Simulation summary

ωB97X-D3(BJ) run on the gas-phase reaction CH3CH2OH + Si(NH2)4 → NH3 + Si(NH2)3(OCH2CH3), second reactant: a molecular model of an amino group; surface modeled: silicon nitride finished: reaction entropy ΔS_r (298 K, 1 bar) = 5.8 J/(mol K), ZPE contribution to the enthalpy of reaction = -4.0 kJ/mol
ωB97X-D3(BJ) run on addition reaction MoOF4 + N2H4 → Mo(NH2NH)(OH)F4 in the gas phase finished: reaction entropy ΔS_r (298 K, 1 bar) = -172.1 J/(mol K), ZPE contribution to the enthalpy of reaction = 7.4 kJ/mol
ωB97X-D3(BJ) run on addition reaction MoO2Br2 + Si2H6 → MoO(SiH3O)(SiH3)Br2 in the gas phase finished: reaction entropy ΔS_r (298 K, 1 bar) = -154.1 J/(mol K), ZPE contribution to the enthalpy of reaction = 9.1 kJ/mol
ωB97X-D3(BJ) run on the gas-phase abstraction Cu(iPr-amd) + OH → Cu(CH3CH(CH3)NC(CH2)NCH(CH3)CH3) + H2O, iPr-amd: N,N'-diisopropylacetamidinate finished: reaction entropy ΔS_r (298 K, 1 bar) = -0.1 J/(mol K), ZPE contribution to the enthalpy of reaction = -2.8 kJ/mol
ωB97X-D3(BJ) run on gas-phase abstraction Ru(chd)(CO)3 + H → Ru(cyclo[CH2CHCHCHCHCH])(CO)3 + H2, chd: 1,3-cyclohexadiene finished: reaction entropy ΔS_r (298 K, 1 bar) = 37.7 J/(mol K), ZPE contribution to the enthalpy of reaction = -10.9 kJ/mol
ωB97X-D3(BJ) run on the gas-phase addition Nb((CH3)3CN)(N(CH3)2)3 + SiH4 → NbH(SiH3NC(CH3)3)(N(CH3)2)3 finished: reaction entropy ΔS_r (298 K, 1 bar) = -168.7 J/(mol K), ZPE contribution to the enthalpy of reaction = 14.8 kJ/mol
ωB97X-D3(BJ) run on gas-phase reaction Hf(CH3)2Cp2 + SiH3NHSiH3 → Hf(N(SiH3)2)(CH3)2Cp + CpH, second reactant: a molecular model of an imide bridge; surface modeled: silicon nitride finished: reaction entropy ΔS_r (298 K, 1 bar) = 22.4 J/(mol K), ZPE contribution to the enthalpy of reaction = -8.3 kJ/mol
ωB97X-D3(BJ) run on the gas-phase silylation MoF6 + Si2H6 → Mo(SiH3)F5 + SiH3F finished: reaction entropy ΔS_r (298 K, 1 bar) = 22.0 J/(mol K), ZPE contribution to the enthalpy of reaction = 3.6 kJ/mol